Relaxed structures from a DFT study of Se on C's site in B4C (Cm)

They can include metastable forms and reference structures, such as a clean host or a free molecule. Learned potentials proposed many of the starting structures, and made any amorphous part.

A periodic cell (B252C62Se), relaxed in r2SCAN with forces of up to 0.15 eV/Å left:
315
Lattice="1.4589 0 13.2618 -10.6971 -8.391 -4.4211 10.6971 -8.391 4.4211" pbc="T T T"
B -8.241 -9.314 -3.181
B -8.244 -7.502 -3.183
B -5.369 -9.766 -2.16
B -5.371 -7.019 -2.164
B -8.772 -8.408 -1.755
B -4.498 -11.187 -1.634
B -4.506 -5.597 -1.637
B -6.298 -11.184 -1.531
B -6.309 -5.604 -1.536
C -5.248 -8.392 -1.335
B -2.216 -5.596 -0.853
B -2.209 -11.187 -0.846
B -6.585 -8.388 -0.842
C -7.94 -8.392 -0.371
C -3.55 -11.189 -0.344
C -3.555 -5.593 -0.348
C -2.631 -13.983 -0.019
B -0.003 -11.19 0.001
B -4.376 -8.391 -0.013
C -2.644 -8.391 -0.033
B -0.005 -5.601 -0.001
C -2.641 -2.801 -0.03
B 0.94 -15.35 0.416
B 0.943 -1.466 0.415
B 0.869 -12.628 0.524
B -3.498 -12.548 0.523
B -7.903 -9.751 0.511
B -3.504 -9.827 0.516
B 0.869 -9.757 0.527
B -7.91 -7.025 0.51
B -3.505 -6.954 0.513
B 0.868 -7.035 0.526
B -3.504 -4.235 0.519
B 0.872 -4.168 0.515
B -0.496 -15.878 1.296
B -1.96 -14.888 1.349
B -1.985 -13.08 1.349
B 2.37 -12.102 1.348
B -6.38 -10.283 1.33
B 2.374 -10.297 1.348
B -1.996 -9.291 1.336
B -1.998 -7.49 1.335
B -6.382 -6.494 1.323
B 2.376 -6.496 1.346
B 2.38 -4.693 1.341
B -1.992 -3.703 1.341
B -1.976 -1.906 1.323
B -0.514 -0.959 1.292
B -0.572 -12.097 1.432
B -0.576 -10.283 1.431
B -4.952 -9.297 1.418
B -4.953 -7.48 1.415
B -0.575 -6.505 1.431
B -0.573 -4.689 1.428
B 1.059 -15.344 2.131
B 1.051 -1.483 2.144
B -3.428 -12.555 2.271
B 0.921 -12.639 2.284
B 5.315 -12.567 2.268
B -7.812 -9.767 2.264
B -3.435 -9.81 2.263
B 0.938 -9.775 2.275
B 5.311 -9.817 2.289
B -7.803 -7.009 2.267
B -3.434 -6.966 2.26
B 0.942 -7.019 2.273
B 5.315 -6.971 2.287
B -3.431 -4.219 2.268
B 0.938 -4.173 2.269
B 5.324 -4.219 2.272
B 0.227 -0.076 2.535
B -2.55 -13.964 2.808
B 1.809 -11.204 2.788
B -2.559 -8.388 2.78
B 6.196 -8.393 2.802
B 1.818 -5.594 2.787
B -2.55 -2.798 2.79
B 0.014 -11.203 2.905
B -4.355 -8.387 2.885
B 4.396 -8.394 2.918
B 0.022 -5.593 2.9
C 0.983 -14.028 3.061
C -3.3 -11.178 3.095
C 5.444 -11.197 3.103
C -7.689 -8.388 3.086
C 1.076 -8.395 3.098
C -3.296 -5.594 3.09
C 5.456 -5.591 3.103
C 1.059 -2.783 3.076
B -0.374 -14.365 3.625
B -4.642 -11.19 3.564
B 4.099 -11.194 3.576
B -9.027 -8.393 3.58
B -0.269 -8.395 3.567
B 8.498 -8.391 3.552
B -4.639 -5.589 3.563
B 4.112 -5.596 3.574
B -0.278 -2.753 3.604
C -5.981 -11.196 4.068
C 2.76 -11.19 4.077
C -1.609 -8.383 4.069
C 7.165 -8.389 4.081
C -5.978 -5.587 4.064
C 2.77 -5.597 4.074
C -1.624 -2.81 4.094
C -1.701 -13.889 4.166
B 1.879 -13.996 4.394
C 3.646 -13.992 4.374
B -2.445 -11.152 4.428
C -0.704 -11.175 4.399
B 6.322 -11.188 4.417
B -6.805 -8.391 4.397
C -5.071 -8.388 4.37
B 1.945 -8.392 4.419
C 3.677 -8.392 4.401
B -2.43 -5.598 4.414
C -0.696 -5.596 4.391
B 6.33 -5.593 4.422
B 1.934 -2.799 4.408
C 3.667 -2.795 4.381
B -1.574 -12.555 4.948
B 2.798 -12.559 4.924
B -5.924 -9.827 4.918
B 2.815 -9.83 4.944
B -1.558 -9.734 4.942
B 7.204 -9.75 4.943
B -5.928 -6.952 4.919
B -1.555 -7.03 4.936
B 2.82 -6.955 4.942
B -1.556 -4.172 4.941
B 2.819 -4.235 4.933
B 7.212 -7.03 4.95
B 4.318 -13.084 5.747
B -4.417 -9.28 5.739
B -4.418 -7.487 5.738
B 1.362 -13.061 5.846
B -0.057 -12.071 5.767
B 5.749 -12.097 5.843
B -0.05 -10.275 5.763
B -7.368 -9.307 5.824
B 4.329 -9.291 5.765
B -7.37 -7.48 5.826
B 1.376 -7.48 5.849
B 4.33 -7.49 5.765
B -2.998 -6.505 5.842
B -0.047 -6.496 5.756
B -3.001 -4.69 5.849
B -0.048 -4.699 5.76
B 5.753 -4.683 5.848
B 1.377 -3.718 5.843
B 4.327 -3.697 5.753
B 1.376 -14.857 5.912
B -3.011 -12.061 5.868
B -3.002 -10.252 5.855
B 5.757 -10.276 5.85
B 1.374 -9.295 5.852
B 5.759 -6.502 5.851
B 1.366 -1.913 5.875
B -0.11 -1.042 5.884
B -0.032 -15.813 5.989
B -1.492 -12.581 6.701
B 2.891 -12.554 6.678
B -5.842 -9.814 6.661
B 2.89 -9.811 6.691
B 7.281 -9.762 6.695
B -1.484 -9.747 6.692
B -5.848 -6.966 6.664
B -1.482 -7.016 6.686
B 2.891 -6.967 6.69
B 7.278 -7.01 6.699
B -1.486 -4.183 6.691
B 2.895 -4.224 6.684
B 3.771 -13.977 7.197
B -0.612 -11.169 7.211
B -4.972 -8.389 7.181
B 3.759 -8.389 7.21
B -0.608 -5.6 7.203
B 3.768 -2.799 7.199
B 1.982 -13.963 7.327
B -2.404 -11.168 7.326
B 6.347 -11.185 7.318
B -6.755 -8.397 7.265
B 1.967 -8.389 7.322
B -2.402 -5.598 7.315
B 6.346 -5.593 7.322
B 1.975 -2.809 7.32
C -5.702 -11.178 7.501
C 3.02 -11.185 7.512
C -1.343 -8.38 7.518
C 7.366 -8.386 7.532
C -5.707 -5.6 7.498
C 3.021 -5.593 7.516
C -1.387 -13.942 7.561
C -1.379 -2.844 7.557
B 1.675 -11.185 7.987
B -2.689 -8.391 7.976
B 6.017 -8.388 7.985
B 1.677 -5.599 7.99
C 0.339 -11.181 8.5
C -4.028 -8.393 8.479
C 4.692 -8.388 8.513
C 0.338 -5.601 8.495
Se 10.144 -7.908 8.568
B -9.189 -8.406 8.739
C -7.452 -8.41 8.724
C 1.245 -13.975 8.81
B -4.835 -11.194 8.822
C -3.113 -11.188 8.814
B 3.886 -11.187 8.835
C 5.621 -11.185 8.812
B -0.483 -8.388 8.84
C 1.248 -8.39 8.816
B -4.841 -5.592 8.82
C -3.116 -5.59 8.806
B 3.885 -5.594 8.84
C 5.62 -5.597 8.823
B -0.491 -2.815 8.849
C 1.242 -2.808 8.806
B -0.49 -13.972 8.851
B 8.176 -8.345 8.895
B -3.967 -9.755 9.348
B -3.966 -7.03 9.344
B 0.384 -15.413 9.361
B -3.985 -12.629 9.367
B 4.763 -12.622 9.356
B 0.384 -12.54 9.364
B 0.39 -9.824 9.364
B 4.751 -9.752 9.367
B 0.387 -6.956 9.364
B 4.743 -7.029 9.375
B -3.991 -4.155 9.362
B 0.382 -4.245 9.361
B 4.76 -4.16 9.361
B 0.384 -1.375 9.362
B 9.106 -9.914 9.478
B 8.701 -6.665 9.562
B 1.899 -14.879 10.169
B 1.894 -13.08 10.172
B -2.474 -12.09 10.185
B 6.271 -12.09 10.182
B -5.397 -10.291 10.236
B -2.47 -10.289 10.182
B 6.252 -10.295 10.183
B 1.896 -9.29 10.184
B 1.891 -7.49 10.185
B -5.402 -6.506 10.231
B -2.472 -6.493 10.179
B 6.22 -6.491 10.224
B -2.481 -4.694 10.181
B 6.265 -4.685 10.196
B 1.89 -3.705 10.167
B 1.898 -1.907 10.168
B -1.059 -14.889 10.275
B -1.053 -13.072 10.284
B 3.317 -12.099 10.266
B 3.312 -10.283 10.273
B 7.685 -9.354 10.295
B -1.052 -9.299 10.27
B -1.054 -7.482 10.271
B 3.302 -6.496 10.276
B 3.31 -4.682 10.268
B -1.057 -3.716 10.28
B -1.061 -1.9 10.274
B 7.589 -7.51 10.404
B 0.461 -15.401 11.096
B 0.464 -12.557 11.112
B 4.836 -12.611 11.104
B 0.461 -9.813 11.112
B 4.824 -9.766 11.116
B 0.458 -6.971 11.113
B 4.8 -7.013 11.13
B 0.46 -4.229 11.108
B 4.828 -4.168 11.11
B 0.459 -1.389 11.095
B 9.129 -9.839 11.201
B 9.138 -6.949 11.19
B 1.341 -13.979 11.613
B 5.701 -11.187 11.633
B 1.333 -8.391 11.631
B 5.685 -5.589 11.646
B 1.338 -2.812 11.608
B -0.452 -13.983 11.747
B 3.907 -11.192 11.744
B -0.462 -8.392 11.74
B 10.079 -8.426 11.665
B 3.894 -5.588 11.749
B -0.457 -2.805 11.742
B 8.248 -8.404 11.811
C 0.591 -11.186 11.938
C 0.588 -5.598 11.939
C 4.952 -8.393 11.951
B 3.644 -13.956 12.377
B 7.98 -11.189 12.448
B 3.61 -8.4 12.428
B 3.648 -2.83 12.369
B 7.976 -5.575 12.467
C 2.307 -13.963 12.877
C 6.636 -11.18 12.931
C 2.272 -8.394 12.927
C 11.033 -8.396 12.946
C 6.63 -5.604 12.936
C 2.31 -2.842 12.867
C 3.188 -11.19 13.238
C 3.183 -5.598 13.239
B 5.817 -8.394 13.279
C 7.543 -8.402 13.272
B 6.687 -9.831 13.807
B 6.69 -6.959 13.806
B 8.205 -9.3 14.621
B 8.208 -7.492 14.617
B 5.261 -13.084 14.68
B 5.25 -9.304 14.712
B 5.253 -7.486 14.712
B 5.27 -3.707 14.682
C 11.292 -8.397 16.309

A periodic cell (B252C62Se, charge -2), relaxed in r2SCAN:
315
Lattice="1.4589 0 13.2618 -10.6971 -8.391 -4.4211 10.6971 -8.391 4.4211" pbc="T T T"
B -8.256 -7.487 -3.159
B -8.27 -9.298 -3.132
B -5.372 -9.763 -2.157
B -5.372 -7.016 -2.157
B -8.793 -8.372 -1.722
B -4.501 -11.184 -1.636
B -4.499 -5.596 -1.636
B -6.3 -11.184 -1.526
B -6.297 -5.593 -1.531
C -5.249 -8.389 -1.328
B -2.212 -11.193 -0.844
B -6.585 -8.39 -0.828
B -2.21 -5.584 -0.845
C -3.553 -11.181 -0.348
C -7.933 -8.38 -0.347
C -3.55 -5.592 -0.346
C -2.638 -13.971 -0.032
B -0.002 -11.182 0.006
B -4.371 -8.386 -0.009
C -2.639 -8.39 -0.029
B -0.002 -5.591 0.017
C -2.635 -2.802 -0.021
B 0.926 -15.331 0.446
B 0.875 -12.614 0.526
B -3.501 -12.541 0.519
B -7.906 -9.754 0.528
B -3.504 -9.824 0.518
B 0.869 -9.745 0.532
B -7.845 -7.003 0.531
B -3.49 -6.953 0.517
B 0.869 -7.023 0.54
B -3.498 -4.232 0.524
B 0.866 -4.15 0.543
B 0.91 -1.442 0.474
B -0.52 -15.841 1.343
B -1.971 -14.864 1.335
B -1.987 -13.068 1.34
B 2.38 -12.079 1.342
B -6.383 -10.28 1.336
B -1.995 -9.29 1.341
B -1.99 -7.491 1.344
B -6.321 -6.461 1.33
B -1.98 -1.902 1.344
B -0.567 -12.09 1.437
B -0.573 -10.277 1.437
B 2.375 -10.278 1.351
B -4.951 -9.293 1.421
B -4.929 -7.472 1.418
B -0.571 -6.498 1.446
B 2.376 -6.481 1.361
B -0.576 -4.681 1.446
B 2.369 -4.675 1.366
B -1.992 -3.699 1.351
B -0.538 -0.918 1.359
B 1.049 -15.303 2.163
B 1.001 -1.433 2.219
B -3.432 -12.555 2.266
B 0.951 -12.608 2.277
B 5.324 -12.564 2.267
B -3.437 -9.81 2.266
B 0.94 -9.761 2.281
B 5.311 -9.812 2.291
B -7.806 -9.749 2.275
B -7.684 -6.996 2.279
B -3.424 -6.968 2.267
B 0.942 -7.005 2.289
B 5.319 -6.968 2.285
B -3.431 -4.216 2.272
B 5.322 -4.217 2.269
B 0.915 -4.14 2.306
B -2.536 -13.956 2.787
B 1.82 -11.181 2.79
B -2.559 -8.392 2.786
B 6.195 -8.391 2.802
B 1.812 -5.577 2.805
B -2.556 -2.804 2.798
B 0.022 -11.193 2.905
B -4.361 -8.388 2.89
B 4.396 -8.387 2.922
B 0.016 -5.582 2.918
C 1.063 -13.959 3.063
C -3.303 -11.178 3.096
C 5.452 -11.196 3.102
C -7.749 -8.364 3.07
C 1.079 -8.384 3.111
B -9.262 -8.277 3.133
C -3.291 -5.598 3.093
C 5.451 -5.587 3.1
C 1.001 -2.755 3.133
B -4.643 -11.193 3.573
B 4.112 -11.183 3.586
B -0.267 -8.393 3.578
B 8.493 -8.389 3.563
B -4.623 -5.584 3.589
B 4.111 -5.597 3.583
B -0.23 -14.271 3.741
B -0.323 -2.613 3.755
C -1.666 -13.921 4.11
C -5.981 -11.194 4.078
C 2.771 -11.174 4.082
C -1.608 -8.393 4.075
C 7.158 -8.387 4.082
C -5.957 -5.586 4.093
C 2.773 -5.599 4.087
C -1.686 -2.847 4.121
B 1.942 -13.971 4.403
C 3.684 -13.972 4.383
B -2.438 -11.168 4.424
C -0.698 -11.183 4.398
B 6.33 -11.188 4.418
B -6.897 -8.395 4.392
C -5.103 -8.393 4.37
B 1.951 -8.388 4.433
C 3.684 -8.386 4.412
B -2.434 -5.61 4.427
C -0.701 -5.603 4.407
B 6.325 -5.586 4.419
B 1.927 -2.798 4.427
C 3.663 -2.796 4.388
B -1.572 -12.594 4.93
B 2.829 -12.539 4.939
B -5.948 -9.818 4.92
B 7.207 -9.752 4.945
B -1.556 -9.747 4.945
B -5.949 -6.97 4.923
B -1.557 -7.041 4.946
B 7.208 -7.02 4.944
B 2.822 -4.237 4.945
B 2.827 -9.821 4.955
B 2.826 -6.955 4.958
B -1.574 -4.183 4.957
B -4.433 -9.289 5.745
B -4.434 -7.502 5.744
B 4.35 -13.059 5.751
B -0.049 -12.084 5.765
B 5.76 -12.085 5.843
B -0.046 -10.283 5.767
B 5.76 -10.28 5.847
B -7.39 -9.308 5.835
B 4.343 -9.287 5.775
B -7.391 -7.483 5.837
B 4.344 -7.487 5.779
B -0.049 -6.507 5.77
B -0.054 -4.709 5.77
B 5.754 -4.677 5.846
B 4.329 -3.694 5.758
B 1.393 -13.062 5.857
B -3.004 -12.082 5.86
B -3.005 -10.267 5.853
B 1.383 -9.297 5.864
B 1.383 -7.484 5.865
B -3.006 -6.524 5.852
B 5.763 -6.494 5.851
B -3.011 -4.711 5.87
B 1.386 -3.739 5.862
B 1.36 -1.955 5.909
B -0.116 -1.099 5.899
B 1.487 -14.855 5.969
B 0.326 -16.062 6.278
B -1.483 -12.608 6.688
B 2.917 -12.544 6.695
B -5.861 -9.815 6.668
B -1.485 -9.764 6.694
B 2.906 -9.804 6.704
B 7.269 -9.765 6.686
B -5.862 -6.976 6.67
B -1.486 -7.032 6.695
B 2.905 -6.971 6.707
B 7.286 -7.01 6.687
B -1.493 -4.2 6.706
B 2.903 -4.226 6.697
B 10.865 -8.381 7.064
B 3.832 -13.956 7.202
B -0.61 -11.186 7.209
B -4.988 -8.395 7.19
B 3.8 -8.39 7.233
B -0.612 -5.612 7.214
B 3.77 -2.793 7.207
B 2.046 -13.951 7.349
B -2.404 -11.189 7.322
B 6.343 -11.182 7.322
B -6.776 -8.399 7.283
B 1.987 -8.39 7.335
B -2.406 -5.614 7.324
B 6.353 -5.596 7.318
B 1.985 -2.812 7.34
C -1.352 -13.989 7.51
C -5.722 -11.18 7.51
C 3.027 -11.177 7.525
C -1.345 -8.397 7.526
C 7.365 -8.394 7.46
C -5.717 -5.612 7.512
C 3.025 -5.596 7.528
C -1.379 -2.87 7.57
B 1.68 -11.191 7.988
B -2.695 -8.396 7.977
B 1.679 -5.591 7.995
B 6.128 -8.401 8.161
C 0.342 -11.187 8.499
C -4.034 -8.392 8.482
C 4.726 -8.396 8.543
C 0.341 -5.604 8.504
B -0.484 -13.989 8.833
C 1.264 -13.989 8.817
B -4.85 -11.192 8.829
C -3.122 -11.192 8.812
C 5.612 -11.191 8.83
B -9.209 -8.387 8.784
C -7.471 -8.396 8.758
B -0.48 -8.394 8.846
C 1.254 -8.393 8.825
Se 10.391 -7.753 8.814
B -4.844 -5.593 8.828
C -3.117 -5.596 8.813
C 5.619 -5.599 8.826
C 1.249 -2.807 8.826
B 3.882 -11.188 8.854
B 8.06 -8.448 8.904
B 3.887 -5.598 8.853
B -0.486 -2.818 8.862
B 0.381 -15.446 9.358
B -3.983 -12.632 9.361
B 0.387 -12.552 9.358
B 4.76 -12.623 9.375
B 9.056 -9.873 9.433
B -3.977 -9.753 9.352
B 0.392 -9.83 9.369
B 4.74 -9.756 9.392
B -3.972 -7.029 9.352
B 0.391 -6.958 9.37
B 4.736 -7.037 9.391
B 8.756 -6.839 9.422
B -3.985 -4.152 9.362
B 0.389 -4.245 9.376
B 4.761 -4.161 9.369
B 0.396 -1.368 9.373
B 1.889 -14.887 10.177
B 1.888 -13.088 10.179
B -2.477 -12.088 10.18
B 6.258 -12.105 10.209
B -2.476 -10.287 10.181
B 6.23 -10.324 10.222
B 1.894 -9.293 10.195
B 1.893 -7.491 10.195
B -5.405 -6.499 10.244
B -2.474 -6.496 10.183
B 6.23 -6.495 10.215
B -2.475 -4.697 10.182
B 6.268 -4.693 10.195
B 1.893 -3.705 10.189
B 1.894 -1.909 10.184
B -1.06 -14.891 10.267
B -1.056 -13.075 10.268
B 3.306 -12.106 10.278
B -5.412 -10.284 10.251
B 3.304 -10.291 10.288
B 7.608 -9.362 10.32
B -1.053 -9.301 10.275
B 7.56 -7.564 10.31
B -1.054 -7.484 10.276
B 3.304 -6.494 10.29
B 3.314 -4.683 10.282
B -1.052 -3.719 10.291
B -1.057 -1.904 10.283
B 0.454 -15.405 11.101
B 0.456 -12.56 11.109
B 4.817 -12.621 11.122
B 0.459 -9.814 11.118
B 4.812 -9.777 11.135
B 0.459 -6.971 11.12
B 4.807 -7.012 11.139
B 9.273 -6.99 11.089
B 0.462 -4.23 11.124
B 4.832 -4.169 11.118
B 0.458 -1.39 11.112
B 9.116 -9.875 11.174
B 1.33 -13.979 11.618
B 1.332 -8.39 11.639
B 5.699 -5.591 11.648
B 1.335 -2.808 11.631
B -0.462 -13.98 11.739
B 5.68 -11.203 11.656
B -0.461 -8.393 11.745
B 3.895 -11.196 11.757
B 9.953 -8.473 11.771
B 8.206 -8.424 11.78
B 3.904 -5.584 11.763
B -0.457 -2.807 11.754
C 0.59 -11.187 11.942
C 4.946 -8.396 11.96
C 0.595 -5.602 11.953
B 3.632 -13.963 12.379
B 7.976 -11.157 12.427
B 3.607 -8.39 12.436
B 8.005 -5.641 12.405
B 3.63 -2.81 12.392
C 2.297 -13.954 12.885
C 6.634 -11.18 12.938
C 2.27 -8.382 12.935
C 6.666 -5.605 12.927
C 2.296 -2.815 12.907
C 11.006 -8.425 12.978
C 3.186 -11.178 13.243
B 5.811 -8.391 13.287
C 7.532 -8.403 13.263
C 3.186 -5.584 13.257
B 6.682 -9.827 13.81
B 6.695 -6.96 13.801
B 8.205 -9.3 14.62
B 8.208 -7.495 14.614
B 5.268 -13.075 14.683
B 5.249 -9.292 14.718
B 5.254 -7.475 14.716
B 5.267 -3.703 14.689
C 11.29 -8.395 16.336

A periodic cell (B252C62Se, charge -1, atomic moments summing to 0.6 μB), relaxed in r2SCAN:
315
Lattice="1.4589 0 13.2618 -10.6971 -8.391 -4.4211 10.6971 -8.391 4.4211" pbc="T T T"
B -8.243 -9.313 -3.169
B -8.24 -7.502 -3.176
B -5.367 -9.768 -2.156
B -5.369 -7.02 -2.161
B -8.773 -8.402 -1.749
B -4.496 -11.189 -1.632
B -4.504 -5.599 -1.634
B -6.295 -11.187 -1.527
B -6.306 -5.604 -1.533
C -5.245 -8.393 -1.332
B -2.208 -11.191 -0.843
B -6.583 -8.393 -0.84
B -2.212 -5.593 -0.848
C -7.935 -8.394 -0.366
C -3.548 -11.189 -0.342
C -3.552 -5.595 -0.346
C -2.629 -13.981 -0.021
B 0 -11.188 0.002
B -4.373 -8.392 -0.011
C -2.641 -8.392 -0.03
B -0.001 -5.598 0.005
C -2.636 -2.802 -0.027
B 0.942 -15.346 0.42
B 0.936 -1.464 0.43
B 0.874 -12.624 0.525
B -3.494 -12.55 0.523
B -7.903 -9.755 0.515
B -3.501 -9.828 0.518
B 0.872 -9.754 0.527
B -7.896 -7.024 0.509
B -3.501 -6.955 0.515
B 0.871 -7.031 0.531
B -3.5 -4.235 0.519
B 0.874 -4.164 0.525
B -0.493 -15.872 1.298
B -1.98 -13.079 1.347
B 2.375 -12.094 1.346
B -6.377 -10.285 1.332
B 2.377 -10.29 1.349
B -1.993 -9.291 1.339
B -1.994 -7.49 1.338
B -6.37 -6.491 1.327
B -1.99 -3.703 1.345
B -1.973 -1.906 1.329
B -0.516 -0.945 1.302
B -1.952 -14.886 1.35
B -0.568 -12.093 1.434
B -0.572 -10.28 1.431
B -4.949 -9.298 1.42
B -4.947 -7.48 1.417
B -0.572 -6.502 1.435
B 2.379 -6.493 1.352
B -0.571 -4.686 1.433
B 2.379 -4.689 1.35
B 1.066 -15.335 2.133
B 1.04 -1.468 2.166
B -3.425 -12.558 2.271
B 0.933 -12.628 2.282
B 5.319 -12.569 2.27
B -7.808 -9.77 2.267
B -3.432 -9.81 2.265
B 0.941 -9.77 2.275
B 5.314 -9.816 2.291
B -7.782 -7.012 2.268
B -3.431 -6.967 2.263
B 0.943 -7.015 2.278
B 5.319 -6.971 2.286
B -3.429 -4.22 2.268
B 0.933 -4.162 2.283
B 5.327 -4.221 2.272
B 0.216 -0.053 2.556
B -2.541 -13.961 2.807
B 1.814 -11.195 2.788
B -2.557 -8.388 2.782
B 6.199 -8.393 2.804
B 1.818 -5.59 2.793
B -2.549 -2.803 2.793
B 0.018 -11.197 2.906
B -4.353 -8.389 2.887
B 4.398 -8.393 2.92
B 0.021 -5.589 2.906
C 0.996 -14.008 3.05
C -3.298 -11.177 3.096
C 5.446 -11.197 3.104
C -7.688 -8.39 3.09
C 1.079 -8.392 3.103
C -3.294 -5.597 3.092
C 5.457 -5.592 3.105
C 1.041 -2.775 3.095
B -9.043 -8.389 3.547
B -0.359 -14.332 3.641
B -4.64 -11.195 3.566
B 4.102 -11.195 3.58
B -0.266 -8.393 3.571
B 8.502 -8.391 3.56
B -4.635 -5.586 3.567
B 4.114 -5.599 3.578
B -0.291 -2.699 3.661
C -5.977 -11.198 4.072
C 2.763 -11.191 4.08
C -1.606 -8.384 4.071
C 7.166 -8.39 4.083
C -5.973 -5.589 4.07
C 2.773 -5.599 4.079
C -1.646 -2.82 4.105
C -1.704 -13.874 4.17
B 1.884 -13.998 4.391
C 3.654 -13.99 4.376
C -0.701 -11.174 4.402
B 6.326 -11.189 4.417
B -2.444 -11.148 4.431
B -6.809 -8.395 4.402
C -5.072 -8.391 4.373
B 1.95 -8.392 4.423
C 3.682 -8.393 4.405
B -2.431 -5.601 4.419
C -0.697 -5.597 4.397
B 6.333 -5.595 4.423
B 1.932 -2.798 4.416
C 3.669 -2.798 4.385
B 2.801 -12.562 4.928
B -5.924 -9.83 4.923
B 2.819 -9.831 4.947
B 7.208 -9.752 4.946
B -1.555 -9.734 4.946
B -5.928 -6.955 4.923
B -1.553 -7.032 4.939
B 2.825 -6.957 4.948
B -1.562 -4.173 4.946
B 2.819 -4.237 4.938
B -1.579 -12.551 4.952
B 7.219 -7.03 4.954
B -4.417 -9.281 5.744
B -4.42 -7.491 5.743
B 1.364 -13.074 5.847
B 4.324 -13.083 5.75
B -0.055 -12.074 5.77
B 5.752 -12.097 5.841
B -0.047 -10.277 5.768
B 5.759 -10.28 5.848
B -7.368 -9.309 5.829
B 4.334 -9.293 5.769
B -7.37 -7.484 5.831
B 4.337 -7.492 5.771
B -2.997 -6.512 5.846
B -0.045 -6.499 5.76
B -0.05 -4.701 5.764
B 5.757 -4.685 5.848
B 4.33 -3.699 5.756
B 1.396 -14.885 5.919
B -3.011 -12.058 5.872
B -2.999 -10.25 5.859
B 1.378 -9.296 5.855
B 1.379 -7.483 5.854
B 5.766 -6.505 5.853
B -3.004 -4.698 5.858
B 1.381 -3.723 5.85
B 1.362 -1.918 5.891
B -0.094 -1.024 5.894
B 0.036 -15.902 5.992
B -1.49 -12.584 6.701
B 2.892 -12.56 6.681
B -5.842 -9.817 6.666
B 2.894 -9.813 6.695
B 7.279 -9.767 6.694
B -1.482 -9.749 6.696
B -5.849 -6.97 6.669
B -1.48 -7.021 6.688
B 2.896 -6.971 6.696
B 7.288 -7.016 6.703
B -1.487 -4.19 6.696
B 2.899 -4.227 6.688
B 3.78 -13.979 7.199
B -0.61 -11.172 7.214
B -4.973 -8.392 7.186
B 3.77 -8.393 7.218
B -0.608 -5.604 7.207
B 3.771 -2.801 7.203
B 1.988 -13.972 7.326
B -2.403 -11.171 7.329
B 6.348 -11.187 7.319
B -6.756 -8.402 7.273
B 1.973 -8.392 7.325
B -2.402 -5.604 7.319
B 6.351 -5.598 7.32
B 1.978 -2.813 7.325
C -1.371 -13.953 7.543
C -5.703 -11.181 7.506
C 3.022 -11.189 7.515
C -1.34 -8.383 7.523
C 7.367 -8.397 7.519
C -5.707 -5.605 7.504
C 3.024 -5.597 7.519
C -1.376 -2.855 7.557
B 1.677 -11.19 7.987
B -2.687 -8.393 7.977
B 6.046 -8.401 8.046
B 1.679 -5.598 7.99
C 0.342 -11.182 8.502
C -4.026 -8.396 8.481
C 4.696 -8.395 8.525
C 0.341 -5.603 8.498
Se 10.17 -7.808 8.563
B -9.184 -8.402 8.741
C -7.451 -8.413 8.733
B -0.488 -13.976 8.844
C 1.251 -13.98 8.812
B -4.834 -11.197 8.826
C -3.111 -11.191 8.817
B 3.885 -11.191 8.84
C 5.62 -11.19 8.819
B -0.479 -8.389 8.843
C 1.253 -8.391 8.82
B -4.837 -5.592 8.823
C -3.111 -5.592 8.811
B 3.887 -5.597 8.843
C 5.62 -5.598 8.822
B -0.488 -2.819 8.847
C 1.247 -2.811 8.811
B 8.159 -8.4 8.902
B -3.964 -7.031 9.347
B 0.387 -15.418 9.36
B -3.979 -12.635 9.366
B 4.763 -12.625 9.362
B 0.387 -12.544 9.363
B -3.966 -9.757 9.352
B 0.392 -9.825 9.367
B 4.749 -9.758 9.377
B 0.391 -6.957 9.367
B 4.739 -7.034 9.379
B -3.986 -4.153 9.364
B 0.387 -4.247 9.365
B 4.761 -4.162 9.365
B 0.387 -1.377 9.362
B 9.092 -9.88 9.454
B 8.65 -6.683 9.528
B 1.899 -14.882 10.173
B 1.894 -13.083 10.175
B -2.471 -12.091 10.186
B 6.267 -12.096 10.192
B -5.397 -10.293 10.24
B -2.469 -10.291 10.185
B 6.247 -10.304 10.204
B 1.897 -9.292 10.189
B 1.893 -7.491 10.19
B -5.399 -6.506 10.234
B -2.471 -6.495 10.183
B 6.224 -6.498 10.215
B -2.477 -4.696 10.185
B 6.267 -4.687 10.195
B 1.892 -3.706 10.176
B 1.899 -1.909 10.173
B -1.057 -14.891 10.273
B -1.051 -13.074 10.279
B 3.315 -12.103 10.27
B 3.31 -10.287 10.277
B 7.657 -9.36 10.323
B -1.051 -9.3 10.272
B -1.052 -7.483 10.274
B 3.303 -6.496 10.281
B 3.313 -4.684 10.272
B -1.053 -3.718 10.28
B -1.06 -1.903 10.272
B 7.568 -7.549 10.365
B 0.462 -15.403 11.097
B 0.464 -12.559 11.112
B 4.83 -12.616 11.111
B 0.461 -9.813 11.114
B 4.82 -9.771 11.123
B 0.46 -6.971 11.117
B 4.803 -7.015 11.131
B 9.184 -6.955 11.141
B 0.461 -4.23 11.113
B 4.831 -4.17 11.113
B 0.459 -1.389 11.096
B 9.148 -9.856 11.179
B 1.34 -13.98 11.615
B 5.693 -11.195 11.643
B 1.334 -8.392 11.635
B 5.693 -5.594 11.645
B 1.337 -2.812 11.615
B -0.455 -13.984 11.745
B 3.904 -11.194 11.749
B -0.461 -8.393 11.742
B 10.043 -8.436 11.682
B -0.458 -2.806 11.742
B 8.246 -8.421 11.801
B 3.899 -5.59 11.753
C 0.592 -11.187 11.939
C 0.592 -5.599 11.944
C 4.952 -8.395 11.956
B 3.644 -13.957 12.38
B 7.98 -11.17 12.43
B 3.612 -8.397 12.433
B 7.991 -5.605 12.44
B 3.647 -2.826 12.38
C 2.307 -13.959 12.877
C 6.639 -11.182 12.933
C 2.273 -8.39 12.93
C 11.028 -8.398 12.946
C 6.647 -5.607 12.93
C 2.308 -2.839 12.876
C 3.189 -11.187 13.24
C 3.188 -5.596 13.245
B 5.821 -8.395 13.281
C 7.549 -8.404 13.266
B 6.689 -9.83 13.807
B 6.696 -6.962 13.802
B 8.208 -9.299 14.62
B 8.21 -7.494 14.616
B 5.266 -13.082 14.681
B 5.254 -9.301 14.714
B 5.257 -7.484 14.711
B 5.273 -3.709 14.685
C 11.294 -8.398 16.311
